Relaxed structures from a DFT study of these cases:
- an O vacancy with added 2 H near the interface of Al2O3 on GaN(0001)
- an O vacancy near the interface of Al2O3 on GaN(0001)

They can include metastable forms and reference structures, such as a clean host or a free molecule. Learned potentials proposed many of the starting structures, and made any amorphous part.

A periodic cell (Al52Ga75H6N75O78, charge +2), relaxed in r2SCAN:
286
Lattice="11.4785 0 0 -0.4415 11.47 0 -0.3313 -0.3754 23.6772" pbc="T T T"
N 7.844 5.5 0.042
N 0.793 10.087 0.033
N 8.733 2.457 0.112
N 2.524 4.006 0.108
N 10.942 4.795 0.11
N 6.534 0.176 0.234
N 0.334 1.69 0.189
N 4.742 6.266 0.163
N 6.953 8.555 0.154
N 3.901 9.365 0.197
N 1.68 7.067 0.259
N 10.032 7.839 0.316
N 9.146 10.886 0.304
Ga 5.153 1.484 0.679
Ga 2.155 2.191 0.708
Ga 7.348 3.737 0.674
Ga 10.471 3.017 0.755
Ga 4.311 4.473 0.761
Ga 1.21 5.248 0.797
Ga 9.568 6.004 0.8
Ga 6.544 6.754 0.776
Ga 3.477 7.573 0.822
Ga 0.337 8.361 0.836
Ga 5.665 9.835 0.83
Ga 2.539 10.626 0.752
Ga 10.964 11.341 0.792
Ga 8.293 0.737 0.854
Ga 8.672 9.085 0.9
N 5.184 1.456 2.671
N 2.116 2.213 2.678
N 10.503 2.985 2.714
N 7.392 3.742 2.677
N 4.31 4.505 2.722
N 1.228 5.278 2.743
N 6.526 6.802 2.737
N 2.543 10.636 2.717
N 10.956 11.389 2.737
N 8.283 0.706 2.782
N 9.609 6.027 2.753
N 3.44 7.577 2.76
N 0.355 8.347 2.772
N 8.717 9.105 2.821
N 5.645 9.871 2.767
Ga 3.433 0.951 3.345
Ga 0.356 1.713 3.347
Ga 5.638 3.228 3.333
Ga 6.505 0.2 3.368
Ga 8.728 2.499 3.356
Ga 2.55 3.991 3.352
Ga 10.943 4.763 3.371
Ga 7.838 5.512 3.351
Ga 4.761 6.287 3.36
Ga 1.675 7.059 3.384
Ga 10.058 7.817 3.377
Ga 6.95 8.584 3.403
Ga 3.869 9.371 3.373
Ga 0.797 10.13 3.396
Ga 9.18 10.903 3.386
N 6.517 0.202 5.327
N 3.43 0.962 5.315
N 0.361 1.718 5.312
N 8.743 2.489 5.319
N 5.642 3.244 5.305
N 2.552 4.007 5.32
N 10.952 4.772 5.33
N 7.85 5.538 5.311
N 4.76 6.311 5.323
N 1.674 7.068 5.337
N 10.068 7.833 5.333
N 6.963 8.613 5.35
N 3.871 9.38 5.336
N 0.794 10.136 5.346
N 9.19 10.911 5.34
Ga 8.289 0.703 5.947
Ga 10.515 2.985 5.943
Ga 7.41 3.754 5.927
Ga 4.319 4.523 5.93
Ga 9.62 6.046 5.934
Ga 6.532 6.82 5.932
Ga 3.437 7.591 5.948
Ga 8.747 9.122 5.941
Ga -0.082 -0.055 5.972
Ga 5.19 1.468 5.951
Ga 2.113 2.233 5.968
Ga 1.237 5.285 5.959
Ga 0.356 8.35 5.956
Ga 5.637 9.893 5.961
Ga 2.552 10.657 5.97
N -0.064 -0.052 7.94
N 8.289 0.695 7.914
N 5.18 1.477 7.919
N 10.529 2.98 7.907
N 7.42 3.756 7.887
N 4.326 4.547 7.899
N 1.24 5.299 7.937
N 9.626 6.052 7.895
N 6.547 6.847 7.886
N 3.435 7.607 7.918
N 0.369 8.359 7.915
N 8.765 9.136 7.895
N 5.638 9.908 7.929
N 2.551 10.672 7.938
N 2.115 2.255 7.951
Ga 8.757 2.477 8.497
Ga 5.648 3.26 8.491
Ga 10.941 4.77 8.517
Ga 7.85 5.55 8.481
Ga 4.784 6.34 8.481
Ga 1.673 7.088 8.546
Ga 10.078 7.846 8.501
Ga 6.997 8.643 8.495
Ga 3.869 9.396 8.539
Ga 9.203 10.916 8.546
Ga 6.516 0.229 8.56
Ga 3.423 0.977 8.584
Ga 0.361 1.718 8.591
Ga 2.575 4.038 8.557
Ga 0.801 10.129 8.58
N 8.771 2.473 10.44
N 5.657 3.278 10.447
N 7.826 5.544 10.449
N 4.811 6.378 10.44
N 10.089 7.833 10.445
N 7.026 8.681 10.445
N 10.928 4.767 10.484
N 3.859 9.399 10.517
N 9.235 10.935 10.505
N 6.476 0.267 10.553
N 3.385 0.997 10.582
N 0.367 1.716 10.6
N 2.61 4.078 10.563
N 1.687 7.09 10.554
N 0.819 10.097 10.559
Ga 7.449 3.739 10.98
Ga 9.579 6.058 11.008
Ga 6.575 6.886 11.044
Ga 3.473 7.596 11.021
Ga 5.664 9.91 11.046
Ga 5.133 1.56 11.14
Ga 10.489 2.985 11.114
Ga 4.418 4.606 11.053
Ga 1.215 5.305 11.096
Ga 8.806 9.158 11.067
Ga -0.047 -0.094 11.223
Ga 8.304 0.706 11.155
Ga 2.098 2.317 11.197
Ga 0.334 8.328 11.179
Ga 2.548 10.664 11.207
H 8.347 0.677 12.689
O 7.453 3.363 12.834
O 4.994 4.831 12.87
O 0.84 5.307 12.929
O 9.401 6.26 12.877
O 6.755 7.26 12.852
O 9.124 9.071 12.924
O 5.422 9.767 12.876
O 4.708 2.164 12.989
O 3.758 7.314 13.001
O -0.154 10.967 13.047
O 1.877 2.694 13.092
O 10.434 3.005 13.055
O 0.132 8.083 13.119
O 2.67 10.844 13.119
H 3.07 7.81 13.476
Al 5.846 3.401 13.62
Al -0.429 6.466 13.643
Al 8.347 7.648 13.627
Al 8.829 2.828 13.86
Al 0.471 3.737 13.85
Al 5.525 8.218 13.887
Al 10.694 9.512 13.916
Al 4.27 10.636 13.92
Al 3.291 2.428 14.129
Al 4.161 5.715 14.168
Al 1.664 -0.098 14.327
O 8.65 1.265 14.727
O 10.856 5.105 14.793
O 5.508 0.362 14.911
H 2.686 6.136 14.912
O 7.097 8.521 14.875
O 3.984 3.959 14.966
O 9.621 7.323 15.046
O 4.323 9.217 14.972
O 3.047 0.981 15.146
O 5.232 6.761 15.051
O 0.42 0.935 15.155
O 6.459 2.902 15.208
O 0.8 9.838 15.203
O 9.545 10.228 15.206
O 8.789 3.824 15.272
Al 10.17 0.512 15.39
Al 9.174 5.523 15.372
Al 7.008 1.059 15.52
O 1.019 3.459 15.555
O 7.468 5.766 15.903
Al 8.079 9.573 15.959
Al 6.595 7.268 16.224
Al 4.484 0.844 16.449
Al 7.302 4.001 16.44
Al 0.012 4.771 16.475
Al 2.381 6.477 16.534
O 7.273 11.003 16.506
Al 0.593 2.005 16.676
O 0.713 6.333 16.689
Al 4.082 9.1 16.694
Al 4.265 3.985 16.763
O 2.54 8.208 16.768
Al 1.01 9.23 16.845
O 10.32 1.369 16.888
O 6.169 1.359 17.124
O 9.794 5.677 17.072
Al 9.753 7.476 17.12
O 8.099 8.183 17.067
O 3.826 2.365 17.247
O 5.355 7.999 17.359
O 10.835 8.852 17.383
O 3.945 10.74 17.375
O 5.836 4.418 17.457
O 3.192 5.233 17.452
O -0.17 3.478 17.68
O 8.441 3.71 17.857
Al 7.173 0.306 18.036
O 1.528 1.381 18.099
Al 9.601 2.419 18.085
O 1.569 9.874 18.455
O 8.495 1.124 18.752
Al 9.047 5.239 18.751
Al 3.269 2.304 18.948
O 9.758 7.216 18.997
Al 5.066 7.649 19.096
Al 10.281 9.278 19.091
Al 1.521 -0.02 19.214
O 5.89 10.75 19.195
O 2.092 3.661 19.336
Al 5.847 4.607 19.296
O 3.729 8.8 19.335
O 8.674 10.068 19.323
Al 4.075 10.644 19.343
O -0.639 10.993 19.271
Al 2.885 5.303 19.409
O 4.609 5.994 19.448
O 1.633 6.637 19.41
Al 0.267 3.429 19.494
O 3.394 0.594 19.575
O 10.547 2.123 19.605
O 10.641 4.915 19.634
Al 1.927 8.448 19.638
Al 9.842 0.442 19.704
O 4.754 3.234 19.697
O 7.51 5.204 19.72
Al -0.201 6.655 19.873
O 6.501 8.075 19.937
Al 7.104 9.673 19.873
O 0.119 8.516 20.081
O 1.572 -0.288 21.124
O 6.711 2.067 21.344
O 3.006 5.128 21.313
O 3.964 10.6 21.299
O 9.282 0.59 21.423
O 0.535 3.594 21.363
O 5.78 4.755 21.504
O 2.046 8.638 21.454
O 3.377 2.263 21.576
Al 5.212 2.903 21.577
O 8.932 3.849 21.596
O 10.809 6.359 21.611
O 7.224 9.749 21.637
Al 3.153 0.442 21.688
Al 7.586 5.123 21.676
O 8.021 6.914 21.733
O 4.815 7.639 21.724
O 10.014 9.262 21.747
Al 0.468 9.582 21.763
Al 8.329 2.117 21.899
Al 2.227 3.624 21.912
Al 10.587 4.533 21.886
Al 6.625 8.059 21.898
Al 4.454 5.89 21.979
Al 3.657 8.999 22.03
Al 9.618 7.535 22.173
Al 8.744 10.459 22.171
H -0.012 1.299 22.844
H 6.241 -0.224 22.89
H 1.341 6.719 22.916
N 3.088 0.502 23.658
N 5.25 2.865 23.653

A periodic cell (Al52Ga75H6N75O78), relaxed in r2SCAN:
286
Lattice="11.4785 0 0 -0.4415 11.47 0 -0.3313 -0.3754 23.6772" pbc="T T T"
N 7.851 5.502 0.038
N 0.792 10.089 0.029
N 8.736 2.458 0.107
N 2.529 4.017 0.083
N 10.944 4.795 0.091
N 6.954 8.557 0.149
N 6.534 0.176 0.232
N 0.334 1.693 0.187
N 4.739 6.269 0.162
N 3.895 9.366 0.18
N 1.676 7.069 0.255
N 10.031 7.84 0.311
N 9.148 10.891 0.296
Ga 5.154 1.49 0.668
Ga 2.156 2.204 0.695
Ga 7.352 3.742 0.668
Ga 2.539 10.632 0.737
Ga 10.472 3.023 0.752
Ga 4.312 4.475 0.754
Ga 1.209 5.247 0.788
Ga 9.57 6.001 0.795
Ga 6.548 6.751 0.768
Ga 3.474 7.574 0.818
Ga 0.334 8.363 0.835
Ga 5.66 9.832 0.82
Ga 10.965 11.342 0.793
Ga 8.295 0.739 0.853
Ga 8.672 9.087 0.896
N 5.18 1.45 2.664
N 2.109 2.212 2.671
N 10.5 2.983 2.713
N 7.393 3.736 2.677
N 4.305 4.499 2.719
N 1.222 5.272 2.738
N 6.525 6.794 2.733
N 2.537 10.631 2.707
N 10.952 11.384 2.74
N 8.284 0.702 2.782
N 9.609 6.02 2.752
N 3.433 7.57 2.757
N 0.35 8.339 2.773
N 8.716 9.098 2.818
N 5.642 9.862 2.76
Ga 3.427 0.946 3.341
Ga 5.637 3.224 3.333
Ga 6.502 0.193 3.364
Ga 0.35 1.71 3.355
Ga 8.727 2.496 3.368
Ga 2.543 3.988 3.358
Ga 10.939 4.758 3.386
Ga 7.838 5.507 3.36
Ga 4.759 6.281 3.361
Ga 1.668 7.05 3.393
Ga 10.054 7.807 3.391
Ga 6.949 8.575 3.406
Ga 3.863 9.365 3.37
Ga 0.792 10.121 3.402
Ga 9.177 10.893 3.396
N 6.514 0.19 5.317
N 3.419 0.947 5.307
N 0.345 1.707 5.321
N 8.744 2.481 5.33
N 5.64 3.233 5.3
N 2.537 3.997 5.323
N 10.944 4.76 5.344
N 7.85 5.526 5.318
N 4.756 6.298 5.319
N 1.661 7.05 5.346
N 10.06 7.813 5.347
N 3.862 9.364 5.326
N 0.781 10.114 5.349
N 9.183 10.89 5.347
N 6.962 8.595 5.35
Ga 5.183 1.455 5.947
Ga 7.406 3.747 5.95
Ga 4.31 4.508 5.933
Ga 11.389 -0.072 5.988
Ga 8.287 0.691 5.956
Ga 2.102 2.217 5.976
Ga 10.511 2.98 5.988
Ga 1.223 5.271 5.998
Ga 9.614 6.029 5.978
Ga 6.529 6.803 5.953
Ga 3.428 7.574 5.957
Ga 0.342 8.328 5.991
Ga 8.743 9.099 5.972
Ga 5.63 9.877 5.957
Ga 2.541 10.637 5.976
N -0.075 -0.079 7.946
N 8.291 0.681 7.912
N 5.173 1.457 7.9
N 2.096 2.225 7.945
N 7.415 3.748 7.902
N 4.31 4.52 7.885
N 9.617 6.024 7.937
N 6.541 6.822 7.899
N 3.423 7.581 7.911
N 0.345 8.322 7.948
N 8.761 9.102 7.925
N 5.628 9.888 7.907
N 2.53 10.638 7.93
N 10.526 2.98 7.959
N 1.221 5.277 7.974
Ga 6.513 0.205 8.548
Ga 8.743 2.463 8.534
Ga 5.638 3.242 8.497
Ga 4.769 6.311 8.496
Ga 6.975 8.625 8.517
Ga 3.862 9.369 8.543
Ga 3.414 0.945 8.572
Ga 0.348 1.685 8.625
Ga 2.566 4.004 8.571
Ga 10.928 4.772 8.63
Ga 7.845 5.537 8.557
Ga 1.674 7.069 8.598
Ga 10.061 7.8 8.59
Ga 0.781 10.095 8.613
Ga 9.193 10.893 8.57
N 5.645 3.249 10.433
N 4.784 6.328 10.424
N 6.485 0.248 10.505
N 3.383 0.948 10.539
N 8.754 2.461 10.469
N 2.603 4.012 10.549
N 7.813 5.539 10.517
N 10.056 7.773 10.541
N 6.983 8.677 10.451
N 3.853 9.381 10.487
N 9.217 10.908 10.516
N 0.347 1.656 10.624
N 10.922 4.781 10.639
N 1.696 7.066 10.582
N 0.787 10.04 10.579
Ga 7.414 3.725 11.039
Ga 5.142 1.513 11.102
Ga 10.48 2.947 11.149
Ga 4.405 4.561 11.07
Ga 6.516 6.881 11.084
Ga 3.488 7.595 11.107
Ga 8.767 9.134 11.082
Ga 5.627 9.923 11.082
Ga 8.284 0.683 11.174
Ga 2.099 2.247 11.193
Ga 1.27 5.283 11.157
Ga 2.53 10.617 11.185
Ga -0.075 -0.172 11.295
Ga 9.526 6.046 11.294
Ga 0.321 8.259 11.269
H 8.289 0.603 12.705
O 6.56 7.426 12.845
O 4.761 1.973 12.922
O 7.381 3.312 12.857
O 4.929 4.742 12.911
O 3.915 7.454 12.901
O 9.031 9.043 12.921
O 5.301 9.988 12.896
O 1.393 5.2 13.024
O 1.895 2.505 13.093
O 10.445 2.99 13.058
O 8.902 6.165 13.098
O -0.266 10.789 13.109
O 2.56 10.861 13.057
O 0.11 7.925 13.15
Al 8.129 7.729 13.656
Al 5.747 3.301 13.752
Al 0.536 3.712 13.781
Al 5.294 8.391 13.834
Al 8.796 2.876 13.9
Al 4.166 6.011 13.884
Al 10.554 9.254 14.029
Al 4.139 10.85 13.994
Al 3.338 2.146 14.067
Al 0.774 6.557 14.158
Al 1.145 11.176 14.304
O 11 5.253 14.513
H 2.237 7.278 14.54
O 8.728 1.29 14.732
H 3.12 5.354 14.946
Al 9.295 5.73 14.851
O 6.975 8.637 14.881
O 5.592 0.463 14.972
O 4.259 3.369 14.975
O 4.234 9.396 15.012
O 3.156 0.684 15.111
O 5.089 6.888 15.094
O 9.6 7.619 15.071
O 0.498 0.834 15.212
O 6.764 2.928 15.209
O 8.994 4.003 15.201
O 0.754 9.672 15.219
O 9.5 10.244 15.254
Al 10.22 0.505 15.375
O 0.914 3.41 15.493
Al 7.093 1.129 15.585
O 7.546 5.922 15.721
Al 8.01 9.631 15.967
O 0.911 6.271 16.15
Al 2.63 6.48 16.176
Al 6.54 7.331 16.16
Al 7.486 4.184 16.319
Al -0.071 4.793 16.319
Al 4.549 0.857 16.494
O 7.289 11.081 16.574
Al 0.599 2.013 16.669
Al 4.31 3.919 16.676
Al 4.069 9.146 16.712
O 10.335 1.417 16.865
O 9.925 5.775 16.939
O 2.597 8.147 16.872
Al 1.041 9.123 16.852
Al 9.659 7.532 16.971
O 8.023 8.252 17.093
O 6.18 1.431 17.186
O 3.808 2.337 17.287
O 5.903 4.464 17.329
O 3.225 5.22 17.345
O 5.359 8.066 17.367
O 10.866 8.767 17.407
O 3.985 10.765 17.455
O -0.129 3.549 17.648
O 8.521 3.814 17.788
Al 7.176 0.379 18.091
O 1.515 1.405 18.12
Al 9.636 2.486 18.061
O 1.573 9.866 18.445
Al 9.102 5.339 18.68
O 8.518 1.204 18.768
Al 3.291 2.321 18.972
O 9.699 7.184 18.985
Al 5.07 7.667 19.074
Al 10.277 9.278 19.054
Al 1.526 -0.019 19.191
Al 5.883 4.621 19.155
O -0.633 10.996 19.241
O 2.127 3.692 19.323
Al 2.895 5.34 19.273
O 1.596 6.64 19.338
O 8.686 10.092 19.325
O 5.916 10.799 19.25
Al 0.301 3.465 19.447
O 4.631 5.998 19.377
O 3.741 8.811 19.398
Al 4.096 10.659 19.365
O 3.391 0.603 19.607
O 10.589 2.155 19.576
O 10.649 4.929 19.627
Al 1.926 8.441 19.608
Al 9.87 0.481 19.681
O 4.815 3.255 19.663
O 7.522 5.207 19.678
Al -0.226 6.669 19.852
O 6.496 8.089 19.942
Al 7.118 9.679 19.862
O 0.098 8.515 20.068
O 1.564 -0.288 21.119
O 6.718 2.065 21.349
O 0.552 3.615 21.338
O 3.015 5.17 21.27
O 3.966 10.613 21.32
O 9.31 0.608 21.413
O 2.031 8.628 21.438
O 3.396 2.297 21.544
Al 5.236 2.94 21.54
O 5.789 4.773 21.53
O 8.934 3.852 21.584
Al 7.587 5.129 21.625
O 10.809 6.37 21.604
O 7.241 9.751 21.632
Al 3.152 0.461 21.662
O 8.02 6.917 21.724
O 4.819 7.639 21.728
Al 0.463 9.58 21.749
O 10.02 9.265 21.756
Al 8.339 2.124 21.891
Al 2.245 3.668 21.871
Al 10.593 4.539 21.85
Al 6.625 8.064 21.886
Al 4.456 5.894 21.972
Al 3.648 8.995 22.002
Al 9.616 7.539 22.167
Al 8.756 10.472 22.157
H -0.016 1.3 22.843
H 6.241 -0.223 22.888
H 1.336 6.723 22.912
N 3.086 0.516 23.642
N 5.255 2.87 23.651

A periodic cell (Al52Ga75H6N75O78, charge +4), relaxed in r2SCAN:
286
Lattice="11.4785 0 0 -0.4415 11.47 0 -0.3313 -0.3754 23.6772" pbc="T T T"
N 3.397 0.885 0.037
N 5.552 3.239 0.014
N 8.71 2.459 0.137
N 2.496 4.017 0.149
N 10.915 4.804 0.113
N 7.806 5.498 0.069
N 6.919 8.55 0.142
N 0.771 10.116 0.138
N 6.511 0.174 0.242
N 0.312 1.702 0.221
N 4.698 6.274 0.199
N 3.846 9.35 0.173
N 1.637 7.074 0.274
N 10.009 7.843 0.301
N 9.131 10.891 0.312
Ga 5.139 1.48 0.725
Ga 7.326 3.732 0.721
Ga 2.129 2.202 0.759
Ga 10.451 3.028 0.782
Ga 4.282 4.476 0.805
Ga 1.177 5.258 0.83
Ga 9.547 6.012 0.815
Ga 6.508 6.76 0.802
Ga 5.623 9.83 0.814
Ga 2.534 10.632 0.812
Ga 8.271 0.733 0.876
Ga 3.43 7.576 0.856
Ga 0.302 8.363 0.877
Ga 8.646 9.086 0.904
Ga 10.93 11.37 0.857
N 5.182 1.46 2.698
N 2.106 2.22 2.716
N 10.497 2.997 2.735
N 7.389 3.747 2.704
N 8.28 0.709 2.798
N 4.303 4.508 2.752
N 1.216 5.285 2.769
N 9.601 6.034 2.763
N 6.519 6.804 2.751
N 3.426 7.581 2.784
N 0.339 8.35 2.802
N 8.71 9.107 2.821
N 5.636 9.87 2.755
N 2.542 10.639 2.755
N 10.943 11.402 2.783
Ga 6.505 0.196 3.379
Ga 3.431 0.959 3.372
Ga 0.344 1.728 3.387
Ga 8.729 2.502 3.382
Ga 5.638 3.234 3.36
Ga 2.541 4.001 3.384
Ga 10.932 4.772 3.402
Ga 7.836 5.521 3.377
Ga 4.755 6.293 3.38
Ga 1.663 7.063 3.415
Ga 10.043 7.819 3.407
Ga 6.944 8.59 3.411
Ga 3.872 9.372 3.395
Ga 0.788 10.135 3.421
Ga 9.169 10.901 3.414
N 6.538 0.205 5.334
N 3.444 0.969 5.33
N 0.362 1.73 5.349
N 8.766 2.498 5.342
N 5.662 3.252 5.321
N 2.56 4.016 5.349
N 7.87 5.547 5.336
N 4.776 6.316 5.335
N 3.891 9.384 5.346
N 10.962 4.78 5.361
N 1.683 7.072 5.364
N 10.072 7.833 5.362
N 6.978 8.615 5.355
N 0.801 10.141 5.366
N 9.198 10.908 5.362
Ga 5.212 1.473 5.948
Ga 7.433 3.762 5.945
Ga 4.338 4.528 5.938
Ga 6.548 6.827 5.948
Ga -0.075 -0.051 5.989
Ga 8.31 0.713 5.961
Ga 2.125 2.234 5.978
Ga 10.528 3.003 5.991
Ga 1.245 5.291 5.989
Ga 9.637 6.048 5.979
Ga 3.455 7.596 5.953
Ga 0.361 8.353 5.973
Ga 8.754 9.122 5.969
Ga 5.66 9.896 5.966
Ga 2.568 10.659 5.965
N 8.34 0.717 7.926
N 5.225 1.483 7.907
N 7.466 3.768 7.901
N 4.364 4.547 7.905
N 6.577 6.853 7.904
N 3.475 7.617 7.915
N 0.386 8.36 7.931
N 8.788 9.135 7.93
N 5.686 9.916 7.929
N 2.584 10.67 7.924
N -0.045 -0.048 7.96
N 2.141 2.242 7.958
N 10.565 3.014 7.976
N 1.272 5.304 7.979
N 9.668 6.048 7.957
Ga 6.568 0.24 8.536
Ga 3.475 0.97 8.548
Ga 8.787 2.494 8.54
Ga 5.699 3.263 8.477
Ga 2.615 4.023 8.53
Ga 7.876 5.558 8.512
Ga 4.811 6.345 8.484
Ga 1.72 7.109 8.539
Ga 10.101 7.848 8.535
Ga 7.019 8.642 8.521
Ga 3.915 9.409 8.516
Ga 0.386 1.72 8.598
Ga 10.993 4.794 8.608
Ga 0.837 10.133 8.557
Ga 9.223 10.919 8.565
N 5.74 3.273 10.431
N 4.828 6.367 10.443
N 6.565 0.293 10.507
N 3.477 0.979 10.538
N 8.821 2.502 10.498
N 2.679 4.017 10.532
N 7.861 5.569 10.471
N 1.763 7.126 10.527
N 10.118 7.838 10.497
N 7.039 8.683 10.493
N 3.935 9.445 10.481
N 0.876 10.097 10.533
N 9.259 10.929 10.538
N 0.403 1.705 10.63
N 11.043 4.811 10.701
Ga 7.494 3.77 11.039
Ga 4.483 4.564 10.986
Ga 3.546 7.675 11.047
Ga 5.708 9.978 11.029
Ga 5.23 1.551 11.094
Ga 2.176 2.255 11.105
Ga 1.417 5.328 11.092
Ga 9.606 6.088 11.1
Ga 6.574 6.888 11.078
Ga 0.388 8.325 11.139
Ga 8.819 9.151 11.089
Ga -0.008 -0.13 11.181
Ga 8.349 0.725 11.195
Ga 10.537 2.984 11.17
Ga 2.609 10.665 11.152
H 8.301 0.654 12.735
O 4.897 2.062 12.943
O 7.463 3.494 12.914
O 4.931 4.793 12.872
O 2.153 5.662 12.911
O 8.961 6.199 12.888
O 6.582 7.351 12.924
O 3.982 7.638 12.917
O 5.474 10.059 12.895
O 9.082 8.993 12.974
O -0.131 10.833 13.005
O 2.018 2.333 13.073
O 10.406 2.767 13.133
O 0.201 8.023 13.087
O 2.698 10.883 13.076
Al 3.804 5.985 13.461
Al 5.806 3.449 13.749
Al 8.159 7.665 13.694
Al 5.407 8.479 13.721
Al 0.936 6.576 13.809
Al 10.666 9.408 13.861
Al 0.493 2.521 13.952
Al 8.749 2.946 14.041
Al 4.261 10.798 13.97
Al 3.499 2.132 14.072
O -0.15 5.271 14.213
Al 1.265 11.221 14.233
Al 9.68 5.7 14.35
O 8.694 1.352 14.844
O 0.371 0.966 14.897
O 5.505 0.528 14.986
O 4.286 3.439 15.023
O 6.932 8.556 14.983
O 4.357 9.332 15.02
O 9.35 7.258 15.136
O 3.042 0.781 15.179
O 6.923 3.061 15.232
O 9.379 4.185 15.241
O 4.254 6.31 15.208
O 0.792 9.827 15.231
O 9.53 10.224 15.171
Al 10.161 0.485 15.355
O 1.537 6.791 15.386
O 0.913 3.264 15.497
H 5.138 5.977 15.49
Al 7.036 1.164 15.611
Al 8.041 9.678 15.928
Al -0.328 4.43 16.024
O 7.001 5.886 15.977
H 0.367 6.486 16.214
Al 2.876 6.589 16.406
Al 4.464 0.865 16.542
Al 6.777 7.499 16.507
O 7.229 11.076 16.532
Al 7.209 4.239 16.579
O -0.422 6.073 16.723
Al 4.116 9.204 16.743
Al 0.605 1.989 16.818
Al 4.18 3.858 16.773
Al 1.054 9.198 16.846
O 10.411 1.261 16.888
Al 9.746 7.394 16.965
O 2.642 8.251 16.998
O 8.174 8.373 17.135
O 6.136 1.455 17.173
O 10.836 8.775 17.3
O 3.708 2.289 17.357
O 3.076 5.155 17.379
O 5.303 7.99 17.388
O 3.964 10.785 17.481
O -0.262 3.467 17.588
O 5.724 4.29 17.561
O 8.562 3.893 17.735
Al 9.634 2.442 18.012
Al 7.107 0.363 18.086
O 1.479 1.388 18.208
O 1.459 9.882 18.49
O 8.473 1.21 18.685
O 9.54 6.729 18.652
Al 10.325 9.452 18.923
Al 8.924 5.1 19.029
Al 3.24 2.288 19.078
Al 4.96 7.649 19.195
Al 1.518 -0.013 19.308
O 2.04 3.653 19.331
O 1.523 6.591 19.319
O 8.675 10.099 19.26
O 5.888 10.767 19.254
O -0.657 11.085 19.292
Al 5.706 4.565 19.389
Al 2.779 5.297 19.395
O 4.5 5.973 19.4
O 3.643 8.812 19.449
Al 0.253 3.392 19.513
Al 4.059 10.642 19.46
O 3.34 0.563 19.647
O 10.503 2.139 19.565
Al 1.761 8.409 19.615
Al 9.785 0.493 19.702
O 10.59 4.786 19.684
Al -0.339 6.555 19.729
O 4.689 3.177 19.787
O 7.369 5.069 19.814
O -0.121 8.345 19.826
O 6.47 8.066 19.901
Al 7.124 9.652 19.857
O 1.508 -0.248 21.207
O 2.919 5.145 21.316
O 9.229 0.596 21.408
O 6.668 2.07 21.375
O 0.501 3.541 21.387
O 1.857 8.659 21.419
O 3.904 10.592 21.364
O 10.727 6.338 21.518
O 3.308 2.261 21.613
O 8.885 3.848 21.605
O 5.677 4.755 21.552
O 7.276 9.7 21.611
Al 5.166 2.888 21.668
O 7.994 6.895 21.708
O 4.748 7.62 21.676
Al 3.109 0.45 21.781
Al 7.505 5.099 21.774
O 10.071 9.287 21.768
Al 8.284 2.118 21.94
Al 10.558 4.517 21.892
Al 6.595 8.045 21.904
Al 0.42 9.686 21.942
Al 2.175 3.632 21.966
Al 4.363 5.884 22.033
Al 3.537 8.962 21.998
Al 9.609 7.536 22.159
Al 8.757 10.465 22.183
H 6.211 -0.205 22.898
H -0.023 1.311 22.877
H 1.29 6.722 22.931
